DFT results

Q: What does r2SCAN+rVV10 give for Li-Zr co-doped wurtzite GaN with 8.33% Li and 16.7% Zr on the cation sites (stress-free, one quasi-random Ga36Zr8Li4N48 cell)?
A: The effective coordination number of Ga is 3.9, the mean bond length of Ga is 1.951 Å, the effective coordination number of Zr is 4.0, the mean bond length of Zr is 2.063 Å, the effective coordination number of Li is 3.9 and the mean bond length of Li is 2.070 Å.

Q: What does r2SCAN+rVV10 give for Ga/P-codoped HfO2 in the antipolar Pbca phase, 9.38 cation% Ga and 9.38 cation% P (stress-free, one quasi-random Hf26Ga3P3O64 cell)?
A: The effective coordination number of Ga is 5.0, the mean bond length of Ga is 1.971 Å, the effective coordination number of Hf is 6.4, the mean bond length of Hf is 2.118 Å, the effective coordination number of P is 3.9 and the mean bond length of P is 1.567 Å.